crystal	space group	case	functional	remark	result
a-InGaZnO4 surface at a coverage of 6.9 OH/nm²	-	band of the O-H stretch of hydrogen-bonded OH bonded to Ga and In (the lower in wavenumber of 2 such; one mode per cell) at the reacting site before the step O-H* + O-WF5* → (O)2WF4* + HF (earlier: WF6 binds at O-H and loses F as HF), 1.2 nm² cell	rev-vdW-DF2	not checked against measurements; one small patch, and a learned potential made the glass	infrared band strength per cell for out-of-plane polarisation 11 km/mol
surface reaction Hf(HCl)(NH2)Cl2_ads → Hf(NH2)Cl2_ads + HCl_ads at the Hf/N-terminated (100) surface of HfN	-	-	r2SCAN+rVV10//rev-vdW-DF2	the same calculation in rev-vdW-DF2 missed its lab check; freeing the products takes more than this barrier; a reactant or product has no intact minimum; further bonds break past the saddle	activation energy (Ea) relative to the adsorbed reactant state 0.33 eV
hexagonal La2O3	P-3m1	complex formed by Zr on the La site and an O vacancy, charge 0, spin 1/2, on the O site with 4 La at a mean 2.39 Å, about Cs symmetry, nucleus: Zr with 4 O at 2.06 to 2.24 Å, part of the defect and with the most spin	PBEsol on HSE06 geometries	hardly checked against measurements for such a metal; this charge is never the stable one; the isotropic part is numerically unsure by about 3 MHz; the isotropic part lacks core polarization	a_iso(⁹¹Zr) 28.7 MHz
free-standing ZrO2 slab (parent phase: antipolar orthorhombic Pbca, orientation: (100), cation layers: 6)	-	indexed on a 10.1 × 5.3 × 5.1 Å cell, with 3 H2O taken up on each face per 27 Å² cell	r2SCAN+rVV10	this method missed its lab check; the bare film is only metastable	adsorption energy per H2O relative to the bare film (negative if favorable) -1.463 eV
6-layer stack of BN in Ab Bc Ab Ca Bc Ca stacking	-	sites lettered from the bottom, anions in capitals	r2SCAN+rVV10	not checked against measurements	highest valence-band energy minus the top-side vacuum energy, at 0.95 of the way from the Γ point to the K point -6.019 eV; layer-projected weight of the valence band maximum (VBM) on layer 1 from the bottom 0.00 %; layer-projected weight of the valence band maximum (VBM) on layer 2 from the bottom 0.00 %; layer-projected weight of the valence band maximum (VBM) on layer 3 from the bottom 0.00 %; layer-projected weight of the valence band maximum (VBM) on layer 4 from the bottom 7 %; layer-projected weight of the valence band maximum (VBM) on layer 5 from the bottom 79 %
alpha-cristobalite SiO2 (101) surface carrying 4.9 × 10¹⁴ single silanols/cm²	-	band of the Si-O stretch of O bonded to Mg and Si (one mode per cell) at the reacting site after the step O-SiMe3* + MgCp2 → O-Mg(C5H5)* + Si(C5H5)Me3 (earlier: SiMe3(NMe2) binds at O-H and loses NMe2 as HNMe2), 1.6 nm² cell	rev-vdW-DF2	such values missed their lab check in r2SCAN+rVV10; the product may have lower forms	ω_harm 1006 cm⁻¹
4H-SiC	-	complex formed by Ga on the Si site and N on the C site, 4H polytype, charge 0, on the Si site with 4 C at 1.89 to 1.90 Å and the C site with 4 Si at 1.88 to 1.90 Å, atom: Ga with 3 C at 1.97 Å and 1 N at 2.09 Å, part of the defect	r2SCAN ΔSCF	such values missed their lab check, which had only other elements	Ga 2p binding energy minus that of gallium substituting for silicon in charge state -1 0.96 eV; Ga 2p initial-state CLS vs. Ga_Si (q = -1) 0.86 eV; Ga 2p XPS shift due to final-state effects (referenced to gallium substituting for silicon in the -1 charge state) 0.10 eV
α-quartz GeO2	P3121	interstitial In, in the lowest form on its migration path	DFT-r2SCAN	a rival form or path lies close; not checked against measurements	lowest principal value of the defect elastic dipole, q = +3, Fermi energy at the valence-band maximum (expansion positive) -2.5 eV; P2 (principal elastic dipole components ordered P1 ≤ P2 ≤ P3, positive = expansive), q = +3, EF = E_VBM 3.7 eV; largest elastic dipole eigenvalue at charge +3, Fermi energy at the valence-band maximum (positive if the lattice expands) 5.1 eV